DFT results

Q: What does PBEsol give for Au$_2$In$_2$O$_3$S$_3$ (C2) ((100)-plane biaxial strain: -1%)?
A: The longest O–X distance (X = first-shell neighbor) is 2.247 Å and the (100) out-of-plane strain is 1.068 %.

Q: What does PBE give for HfSn3O8 (Pm) (+1.6% uniaxial strain along [100])?
A: The longest O–X distance (X = first-shell neighbor) is 2.156 Å and the mean strain normal to the load axis is -0.062 %.

Q: What does PBE give for β-Ga$_2$O$_3$ (+1% uniaxial deformation along [010])?
A: The longest O–X distance (X = first-shell neighbor) is 2.125 Å and the mean strain normal to the load axis is -0.273 %.

Q: What does r2SCAN give for BaO$_2$ (Pnma) (pressure: 3 GPa)?
A: The longest O–X distance (X = first-shell neighbor) is 1.463 Å and the volume change is -3.931 %.

Q: What does r²SCAN+D3(BJ) give for MgSn5O6 (Cm) (at 3 GPa)?
A: The longest O–X distance (X = first-shell neighbor) is 2.220 Å and the volume change is -6.694 %.

Q: What does PBE give for AlInO$_3$ (Imma) ((010)-plane biaxial strain: -2%)?
A: The longest O–X distance (X = first-shell neighbor) is 2.049 Å and the (010) out-of-plane strain is 1.766 %.

Q: What does PBEsol give for ordered Mg$_{0.2}$Cd$_{0.8}$O (Cm) (+1% uniaxial deformation along [010])?
A: The longest O–X distance (X = first-shell neighbor) is 2.196 Å and the mean strain normal to the load axis is -0.405 %.

Task: estimate the r²SCAN+rVV10 result for Mo$_2$BiTlO$_6$ (Pmm2) ((100)-plane biaxial strain: -1.5%).
Answer: longest O–X distance (X = first-shell neighbor) 2.203 Å and (100) out-of-plane strain 1.321 %

Q: What does r2SCAN give for Ga$_3$ScO$_6$ (Cm) ((001)-plane biaxial strain: +1%)?
A: The longest O–X distance (X = first-shell neighbor) is 2.065 Å and the (001) out-of-plane strain is -0.755 %.

Q: What does PBEsol give for ordered Hf$_{0.5}$Zr$_{0.5}$O$_2$ (P2$_1$) ((010)-plane biaxial strain: +1.2%)?
A: The longest O–X distance (X = first-shell neighbor) is 2.261 Å and the (010) out-of-plane strain is -1.008 %.

Q: What does PBEsol give for SnWO5 (Pm) (+0.8% biaxial strain in the (001) plane)?
A: The longest O–X distance (X = first-shell neighbor) is 2.159 Å and the (001) out-of-plane strain is -0.192 %.

Task: estimate the PBE result for MgZn4O5 (Cm) (+2% biaxial strain in the (100) plane).
Answer: longest O–X distance (X = first-shell neighbor) 2.025 Å and (100) out-of-plane strain -2.068 %

Q: What does PBE give for HfTi3O8 (P2) (+0.75% biaxial strain in the (001) plane)?
A: The longest O–X distance (X = first-shell neighbor) is 2.200 Å and the (001) out-of-plane strain is -0.627 %.

Q: What does PBE give for BaTi2O5 (C2/m) (+3% biaxial strain in the (001) plane)?
A: The longest O–X distance (X = first-shell neighbor) is 2.178 Å and the (001) out-of-plane strain is -3.709 %.

Q: What does LDA give for WTiO$_5$ (Amm2) ((010)-plane biaxial strain: +3%)?
A: The longest O–X distance (X = first-shell neighbor) is 2.042 Å and the (010) out-of-plane strain is -1.618 %.

Q: What does r2SCAN give for PbK$_4$O$_4$ (P-1) (pressure: 1 GPa)?
A: The longest O–X distance (X = first-shell neighbor) is 2.090 Å and the volume change is -2.675 %.